Simulation summary

compound & space group & system & method & remark & result \\
\hline
GaBAs2 & R3m & +1.5% (0001) biaxial strain & PET-OMAD-S (machine-learned potential) & - & E_strain 4.348 meV/atom; ⟨σ_∥⟩ (tension positive) 2.559 GPa \\
wurtzite AlN & P63mc & +0.75% biaxial strain in the (0001) plane & PET-OMAD-S+D3(BJ) (machine-learned potential) & - & E_strain 1.607 meV/atom; ⟨σ_∥⟩ (tension positive) 3.254 GPa \\
SrAl2Si2 & P-3m1 & [0001] axis strained uniaxially by +1% & CHGNet 0.3.0 (machine-learned potential) & - & E_strain 0.196 meV/atom; uniaxial tensile stress (negative in compression) 0.118 GPa \\
ordered In1.5Al0.5O3 & R3 & +1.6% biaxial strain in (0001), no Poisson relaxation & SevenNet-l3i5 (machine-learned potential) & - & E_strain 8.025 meV/atom; ⟨σ_∥⟩ (tension positive) 6.483 GPa \\
cubic perovskite SrNbO3 & - & -0.75% (001) biaxial strain & MACE-MPA-0 (machine-learned potential) & - & E_strain 1.837 meV/atom; ⟨σ_∥⟩ (tension positive) -2.958 GPa \\
Pd3Cd3Sb2 & Pm & +3% biaxial strain in the (010) plane & revPBE & doubtful: it includes the strain energy of another functional's geometry & E_strain -5.824 meV/atom \\
CaAg & Cmcm & +1% (001) biaxial strain & MACE-MPA-0 (machine-learned potential) & - & E_strain 0.616 meV/atom; ⟨σ_∥⟩ (tension positive) 0.355 GPa \\
ordered In0.5Ga0.5As0.5Sb0.5 & R3m & +1.5% biaxial strain in (0001), no Poisson relaxation & GGA-PBE & - & E_strain 4.475 meV/atom; ⟨σ_∥⟩ (tension positive) 1.615 GPa \\
BaGeF6 & R-3m & +2.4% (0001) biaxial strain & GGA-PBE & - & E_strain 4.139 meV/atom; ⟨σ_∥⟩ (tension positive) 1.805 GPa \\
Cu3TaSe2S2 & Cmm2 & +1% biaxial strain in the (001) plane & PET-MAD-S 1.6 (machine-learned potential) & - & E_strain 1.237 meV/atom; ⟨σ_∥⟩ (tension positive) 0.895 GPa \\
GeSi5 & C2/m & [010] axis strained uniaxially by -4.5% & GFN1-xTB (tight binding) & - & E_strain 18.61 meV/atom; uniaxial tensile stress (negative in compression) -5.998 GPa \\
SrCu2O2 & I41/amd & +2% (110) biaxial strain & rigid-ion Morse (force field) & doubtful: it relaxed to a cell whose proportions differ from the given one's by over 8% & E_strain 4.227 meV/atom; ⟨σ_∥⟩ (tension positive) 2.430 GPa \\
ordered Zn0.5Cd0.5Te & P-4m2 & +3.6% biaxial strain in (001), no Poisson relaxation & r²SCAN & - & E_strain 21.90 meV/atom; ⟨σ_∥⟩ (tension positive) 2.975 GPa \\
Ti2N2ClBr & Pmm2 & +1.5% biaxial strain in the (001) plane & MACE-MPA-0+D3(BJ) (machine-learned potential) & - & E_strain 4.995 meV/atom; ⟨σ_∥⟩ (tension positive) 3.067 GPa \\
ordered Mg0.75Zn0.25O & R-3m & -0.75% (10-10) biaxial strain & optB88-vdW & - & E_strain 1.094 meV/atom; ⟨σ_∥⟩ (tension positive) -2.428 GPa \\
BaSnZr2O6 & Pmm2 & +0.5% biaxial strain in the (001) plane & GGA-PBEsol & - & E_strain 0.543 meV/atom; ⟨σ_∥⟩ (tension positive) 1.167 GPa \\
YAgTe2 & P-421m & +2% uniaxial strain along [110], other dimensions held & GGA-PBEsol & - & E_strain 2.912 meV/atom; uniaxial tensile stress (negative in compression) 1.650 GPa \\
A-type La2O3 & - & +3% (0001) biaxial strain & revPBE & - & E_strain 18.43 meV/atom; ⟨σ_∥⟩ (tension positive) 5.523 GPa \\
BaMnPbBi & Imm2 & [001] axis strained uniaxially by +2.4% & PET-OMat-S (machine-learned potential) & doubtful: it relaxed to a cell whose proportions differ from the given one's by over 8% & E_strain 0.789 meV/atom; uniaxial tensile stress (negative in compression) 0.344 GPa \\
GaP & R-3m & -1.5% (0001) biaxial strain & MACE-MPA-0 (machine-learned potential) & - & E_strain 5.808 meV/atom; ⟨σ_∥⟩ (tension positive) -3.100 GPa \\
In6P5As & C222 & -2.4% biaxial strain in (001), no Poisson relaxation & GFN1-xTB (tight binding) & - & E_strain 14.62 meV/atom; ⟨σ_∥⟩ (tension positive) -3.839 GPa \\
ordered Sn0.25Si0.25Ge0.5 & Cm & [100] axis strained uniaxially by -1% & PET-OMat-S+D3(BJ) (machine-learned potential) & - & E_strain 0.838 meV/atom; uniaxial tensile stress (negative in compression) -1.083 GPa \\
ordered Si0.5Sn0.5 & Cm & +1.5% shear deformation between [100] and [010] & GGA-PBEsol & - & E_strain 0.568 meV/atom; stress in shear 0.463 GPa \\
PdNiSi2 & Pmn21 & +1% strain along [001], no Poisson relaxation & GGA-PBEsol & - & E_strain 0.985 meV/atom; uniaxial tensile stress (negative in compression) 2.389 GPa \\